Task: estimate the r2SCAN+rVV10 result for melt-quenched amorphous HfYOxNy (Hf:Y = 67:33, O:N = 72:28) (remark: a learned potential made the glass; this method failed its lab check; its conductivities tend to be low).
Answer: harmonic (Allen-Feldman) thermal conductivity at 100 K 0.417 W/(m·K), harmonic (Allen-Feldman) thermal conductivity at 150 K 0.562 W/(m·K), harmonic (Allen-Feldman) thermal conductivity at 200 K 0.669 W/(m·K), harmonic (Allen-Feldman) thermal conductivity at 250 K 0.745 W/(m·K), harmonic (Allen-Feldman) thermal conductivity at 400 K 0.865 W/(m·K) and harmonic (Allen-Feldman) thermal conductivity at 500 K 0.902 W/(m·K)

Q: What does r2SCAN+rVV10 give for melt-quenched amorphous Ge0.36Sb0.16Te0.31Se0.17 (remark: a learned potential made the glass; this method failed its lab check; its conductivities tend to be low)?
A: The harmonic (Allen-Feldman) thermal conductivity at 600 K is 0.169 W/(m·K).

Q: What does r2SCAN+rVV10 give for melt-quenched amorphous Ge0.18Sb0.26Se0.56 (remark: a learned potential made the glass; this method failed its lab check; its conductivities tend to be low)?
A: The harmonic (Allen-Feldman) thermal conductivity at 600 K is 0.158 W/(m·K).

Task: estimate the r2SCAN+rVV10 result for melt-quenched amorphous As0.3Te0.56Se0.14 (remark: a learned potential made the glass; this method failed its lab check; its conductivities tend to be low).
Answer: harmonic (Allen-Feldman) thermal conductivity at 600 K 0.136 W/(m·K)

Task: estimate the r2SCAN+rVV10 result for melt-quenched amorphous La0.88Ti0.12O1.56 (remark: a learned potential made the glass; this method failed its lab check; its conductivities tend to be low).
Answer: harmonic (Allen-Feldman) thermal conductivity at 100 K 0.448 W/(m·K), harmonic (Allen-Feldman) thermal conductivity at 150 K 0.582 W/(m·K), harmonic (Allen-Feldman) thermal conductivity at 200 K 0.666 W/(m·K), harmonic (Allen-Feldman) thermal conductivity at 250 K 0.720 W/(m·K), harmonic (Allen-Feldman) thermal conductivity at 400 K 0.796 W/(m·K) and harmonic (Allen-Feldman) thermal conductivity at 500 K 0.817 W/(m·K)

Task: estimate the r2SCAN+rVV10 result for melt-quenched amorphous Ge0.32Te0.5Se0.13S0.05 (remark: a learned potential made the glass; this method failed its lab check; its conductivities tend to be low).
Answer: harmonic (Allen-Feldman) thermal conductivity at 600 K 0.129 W/(m·K)

Q: What does r2SCAN+rVV10 give for melt-quenched amorphous Ti0.74Nb0.2Pb0.06O2.04 (remark: a learned potential made the glass; this method failed its lab check; its conductivities tend to be low)?
A: The harmonic (Allen-Feldman) thermal conductivity at 100 K is 0.465 W/(m·K), the harmonic (Allen-Feldman) thermal conductivity at 150 K is 0.681 W/(m·K), the harmonic (Allen-Feldman) thermal conductivity at 200 K is 0.837 W/(m·K), the harmonic (Allen-Feldman) thermal conductivity at 250 K is 0.950 W/(m·K), the harmonic (Allen-Feldman) thermal conductivity at 400 K is 1.13 W/(m·K) and the harmonic (Allen-Feldman) thermal conductivity at 500 K is 1.19 W/(m·K).

Q: What does r2SCAN+rVV10 give for melt-quenched amorphous Sn0.45In0.42Zn0.13O1.66 (remark: a learned potential made the glass; this method failed its lab check; its conductivities tend to be low)?
A: The harmonic (Allen-Feldman) thermal conductivity at 600 K is 0.932 W/(m·K).

Q: What does r2SCAN+rVV10 give for amorphous Ti85Pb15 oxide (remark: a learned potential made the glass; this method failed its lab check; its conductivities tend to be low)?
A: The harmonic (Allen-Feldman) thermal conductivity at 600 K is 1.18 W/(m·K).

Q: What does r2SCAN+rVV10 give for melt-quenched amorphous Si0.08Te0.52S0.4 (remark: a learned potential made the glass; this method failed its lab check; its conductivities tend to be low)?
A: The harmonic (Allen-Feldman) thermal conductivity at 100 K is 0.126 W/(m·K), the harmonic (Allen-Feldman) thermal conductivity at 150 K is 0.132 W/(m·K), the harmonic (Allen-Feldman) thermal conductivity at 200 K is 0.135 W/(m·K), the harmonic (Allen-Feldman) thermal conductivity at 250 K is 0.137 W/(m·K), the harmonic (Allen-Feldman) thermal conductivity at 400 K is 0.138 W/(m·K) and the harmonic (Allen-Feldman) thermal conductivity at 500 K is 0.139 W/(m·K).

Q: What does r2SCAN+rVV10 give for melt-quenched amorphous Zr0.64Ti0.08Nb0.06Te0.22O2.03 (remark: a learned potential made the glass; this method failed its lab check; its conductivities tend to be low)?
A: The harmonic (Allen-Feldman) thermal conductivity at 100 K is 0.411 W/(m·K), the harmonic (Allen-Feldman) thermal conductivity at 150 K is 0.580 W/(m·K), the harmonic (Allen-Feldman) thermal conductivity at 200 K is 0.702 W/(m·K), the harmonic (Allen-Feldman) thermal conductivity at 250 K is 0.789 W/(m·K), the harmonic (Allen-Feldman) thermal conductivity at 400 K is 0.930 W/(m·K) and the harmonic (Allen-Feldman) thermal conductivity at 500 K is 0.973 W/(m·K).

Task: estimate the r2SCAN+rVV10 result for amorphous C38H33Si29 at 2.379 g/cm³ (remark: a learned potential made the glass; this method failed its lab check; its conductivities tend to be low).
Answer: harmonic (Allen-Feldman) thermal conductivity at 600 K 1.24 W/(m·K)

Q: What does r2SCAN+rVV10 give for melt-quenched amorphous Al0.44Y0.23Hf0.19Ti0.14O1.665 (remark: a learned potential made the glass; this method failed its lab check; its conductivities tend to be low)?
A: The harmonic (Allen-Feldman) thermal conductivity at 600 K is 1.16 W/(m·K).

Q: What does r2SCAN+rVV10 give for amorphous Ga30Ge25Se33Te12 (remark: a learned potential made the glass; this method failed its lab check; its conductivities tend to be low)?
A: The harmonic (Allen-Feldman) thermal conductivity at 100 K is 0.195 W/(m·K), the harmonic (Allen-Feldman) thermal conductivity at 150 K is 0.212 W/(m·K), the harmonic (Allen-Feldman) thermal conductivity at 200 K is 0.219 W/(m·K), the harmonic (Allen-Feldman) thermal conductivity at 250 K is 0.223 W/(m·K), the harmonic (Allen-Feldman) thermal conductivity at 400 K is 0.227 W/(m·K) and the harmonic (Allen-Feldman) thermal conductivity at 500 K is 0.228 W/(m·K).

Task: estimate the r2SCAN+rVV10 result for melt-quenched amorphous Y2O3–Al2O3–SiO2 (24 mol% Y2O3, 21 mol% Al2O3, 55 mol% SiO2) (remark: a learned potential made the glass; this method failed its lab check; its conductivities tend to be low).
Answer: harmonic (Allen-Feldman) thermal conductivity at 600 K 0.930 W/(m·K)

Q: What does r2SCAN+rVV10 give for melt-quenched amorphous Sn0.8In0.14Si0.06O1.93 (remark: a learned potential made the glass; this method failed its lab check; its conductivities tend to be low)?
A: The harmonic (Allen-Feldman) thermal conductivity at 100 K is 0.421 W/(m·K), the harmonic (Allen-Feldman) thermal conductivity at 150 K is 0.557 W/(m·K), the harmonic (Allen-Feldman) thermal conductivity at 200 K is 0.651 W/(m·K), the harmonic (Allen-Feldman) thermal conductivity at 250 K is 0.717 W/(m·K), the harmonic (Allen-Feldman) thermal conductivity at 400 K is 0.820 W/(m·K) and the harmonic (Allen-Feldman) thermal conductivity at 500 K is 0.852 W/(m·K).

Q: What does r2SCAN+rVV10 give for melt-quenched amorphous Si0.57Sr0.24Al0.19O1.665 (remark: a learned potential made the glass; this method failed its lab check; its conductivities tend to be low)?
A: The harmonic (Allen-Feldman) thermal conductivity at 600 K is 0.887 W/(m·K).

Q: What does r2SCAN+rVV10 give for melt-quenched amorphous La0.5Ta0.5O2 (remark: a learned potential made the glass; this method failed its lab check; its conductivities tend to be low)?
A: The harmonic (Allen-Feldman) thermal conductivity at 600 K is 0.794 W/(m·K).

Q: What does r2SCAN+rVV10 give for amorphous As29Te71 (remark: a learned potential made the glass; this method failed its lab check; its conductivities tend to be low)?
A: The harmonic (Allen-Feldman) thermal conductivity at 600 K is 0.133 W/(m·K).

Q: What does r2SCAN+rVV10 give for amorphous As28Ge8Se59S5 (remark: a learned potential made the glass; this method failed its lab check; its conductivities tend to be low)?
A: The harmonic (Allen-Feldman) thermal conductivity at 600 K is 0.147 W/(m·K).

Task: estimate the r2SCAN+rVV10 result for melt-quenched amorphous Zr0.55Nb0.25Al0.2O2.025 (remark: a learned potential made the glass; this method failed its lab check; its conductivities tend to be low).
Answer: harmonic (Allen-Feldman) thermal conductivity at 600 K 1.19 W/(m·K)

Task: estimate the r2SCAN+rVV10 result for amorphous Hf58Sr31Ta11 oxide (remark: a learned potential made the glass; this method failed its lab check; its conductivities tend to be low).
Answer: harmonic (Allen-Feldman) thermal conductivity at 100 K 0.384 W/(m·K), harmonic (Allen-Feldman) thermal conductivity at 150 K 0.507 W/(m·K), harmonic (Allen-Feldman) thermal conductivity at 200 K 0.597 W/(m·K), harmonic (Allen-Feldman) thermal conductivity at 250 K 0.662 W/(m·K), harmonic (Allen-Feldman) thermal conductivity at 400 K 0.764 W/(m·K) and harmonic (Allen-Feldman) thermal conductivity at 500 K 0.795 W/(m·K)

Q: What does r2SCAN+rVV10 give for melt-quenched amorphous Ta0.57Zr0.43O2.285 (remark: a learned potential made the glass; this method failed its lab check; its conductivities tend to be low)?
A: The harmonic (Allen-Feldman) thermal conductivity at 100 K is 0.415 W/(m·K), the harmonic (Allen-Feldman) thermal conductivity at 150 K is 0.574 W/(m·K), the harmonic (Allen-Feldman) thermal conductivity at 200 K is 0.689 W/(m·K), the harmonic (Allen-Feldman) thermal conductivity at 250 K is 0.773 W/(m·K), the harmonic (Allen-Feldman) thermal conductivity at 400 K is 0.913 W/(m·K) and the harmonic (Allen-Feldman) thermal conductivity at 500 K is 0.958 W/(m·K).

Task: estimate the r2SCAN+rVV10 result for amorphous Al66Hf24Y10 oxide (remark: a learned potential made the glass; this method failed its lab check; its conductivities tend to be low).
Answer: harmonic (Allen-Feldman) thermal conductivity at 600 K 1.23 W/(m·K)